| formula | space group | case | method | S (300 K, doping 1e+18 cm⁻³) [uV/K] | S (300 K, doping 1e+19 cm⁻³) [uV/K] | S (300 K, doping 1e+20 cm⁻³) [uV/K] | S (300 K, doping 1e+21 cm⁻³) [uV/K] |
|---|---|---|---|---|---|---|---|
| triclinic SrCaYBiO6 | P-1 | hole-type charge carriers | r2SCAN with spin–orbit coupling | 740 | 541 | 344 | 158 |
| rhombohedral SrGa2Sb2O7 | R32 | hole-type charge carriers | r2SCAN with spin–orbit coupling | 660 | 463 | 282 | 146 |